ωB97X-D3(BJ) run on gas-phase reaction Pt(acac)2 + SiCl₄ → Pt(acac)Cl + SiCl₃OC(CH₃)(CHC(CH₃)(O)), acac: acetylacetonate finished: singlet TS entropy with respect to the isolated reactants (step 2 of 2, 298 K, 1 bar) = -178.2 J/(mol K), ΔZPVE (TS minus isolated reactants, singlet PES, step 2 of 2) = 1.7 kJ mol⁻¹
ωB97X-D3(BJ) run on metathesis reaction WH(O)₂Cl + AlH₃ → WH₂(O)₂ + AlH₂Cl in the gas phase finished: singlet TS entropy with respect to the isolated reactants (step 1 of 2, 298 K, 1 bar) = -152.2 J/(mol K), ΔZPVE (TS minus isolated reactants, singlet PES, step 1 of 2) = 10.0 kJ mol⁻¹
ωB97X-D3(BJ) run on the gas-phase insertion CuI + SiCl2 → Cu(SiCl2I) finished: singlet TS entropy with respect to the isolated reactants (step 2 of 2, 298 K, 1 bar) = -162.4 J/(mol K), ΔZPVE (TS minus isolated reactants, singlet PES, step 2 of 2) = 4.2 kJ mol⁻¹
ωB97X-D3(BJ) run on the gas-phase protolysis Ta(OH)2Br3 + H2O → Ta(OH)3Br2 + HBr finished: singlet TS entropy with respect to the isolated reactants (step 2 of 2, 298 K, 1 bar) = -150.1 J/(mol K), ΔZPVE (TS minus isolated reactants, singlet PES, step 2 of 2) = -5.4 kJ mol⁻¹
ωB97X-D3(BJ) run on gas-phase ligand exchange Ru(CH3)Cp(CO)2 + Zn(C2H5)2 → Ru(C2H5)Cp(CO)2 + Zn(C2H5)(CH3) finished: transition-state entropy at 298 K and 1 bar relative to the separated reactants, singlet path = -204.8 J/(mol K), ΔZPE‡, singlet, vs. separated reactants = 1.5 kJ mol⁻¹
ωB97X-D3(BJ) run on gas-phase ligand exchange Ru(acac)3 + BH3 → RuH(acac)2 + BH2OC(CH3)(CHC(CH3)(O)), acac: acetylacetonate finished: transition-state entropy at 298 K and 1 bar (relative to the separated reactants, doublet path, step 1 of 2) = -152.0 J/(mol K), zero-point contribution to the transition-state enthalpy (relative to the separated reactants, doublet path, step 1 of 2) = 14.5 kJ/mol
ωB97X-D3(BJ) run on protonolysis reaction Mo(CH₂CHCH₂)₄(g) + HCl(g) → Mo(CH₂CHCH₂)₃Cl(g) + CH₃CHCH₂(g) finished: singlet TS entropy with respect to the isolated reactants (step 1 of 2, 298 K, 1 bar) = -130.4 J/(mol K), ΔZPVE (TS minus isolated reactants, singlet PES, step 1 of 2) = 1.7 kJ mol⁻¹
ωB97X-D3(BJ) run on gas-phase ligand exchange Ru(EtCp)(dmpd) + AlCl3 → Ru(dmpd)Cl + Al(EtCp)Cl2, dmpd: 2,4-dimethylpentadienyl finished: singlet TS entropy with respect to the isolated reactants (step 1 of 2, 298 K, 1 bar) = -187.9 J/(mol K), ΔZPVE (TS minus isolated reactants, singlet PES, step 1 of 2) = 0.8 kJ mol⁻¹
ωB97X-D3(BJ) run on gas-phase reaction Hf(CH3O)(MeCp)2(CH3) + SiH(NH2)3 → HfH(MeCp)2(CH3) + Si(NH2)3(OCH3), second reactant: a molecular model of a hydride on nitride; surface modeled: silicon nitride finished: transition-state entropy at 298 K and 1 bar relative to the separated reactants, singlet path = -210.1 J/(mol K), ΔZPE‡, singlet, vs. separated reactants = 8.9 kJ mol⁻¹
ωB97X-D3(BJ) run on gas-phase reaction Pt(acac)2 + BCl₃ → Pt(acac)Cl + BCl₂OC(CH₃)(CHC(CH₃)(O)), acac: acetylacetonate finished: singlet TS entropy with respect to the isolated reactants (step 2 of 2, 298 K, 1 bar) = -166.4 J/(mol K), ΔZPVE (TS minus isolated reactants, singlet PES, step 2 of 2) = 2.6 kJ mol⁻¹
ωB97X-D3(BJ) run on protonolysis reaction SiH₂INH₂(g) + NH₃(g) → SiH₂(NH₂)₂(g) + HI(g) finished: singlet TS entropy with respect to the isolated reactants (step 1 of 2, 298 K, 1 bar) = -155.7 J/(mol K), ΔZPVE (TS minus isolated reactants, singlet PES, step 1 of 2) = 15.1 kJ mol⁻¹
ωB97X-D3(BJ) run on metathesis reaction Mo(CH₃)₃F₃ + Al(CH₃)₃ → Mo(CH₃)₄F₂ + Al(CH₃)₂F in the gas phase finished: singlet TS entropy with respect to the isolated reactants (step 2 of 2, 298 K, 1 bar) = -202.9 J/(mol K), ΔZPVE (TS minus isolated reactants, singlet PES, step 2 of 2) = 8.3 kJ mol⁻¹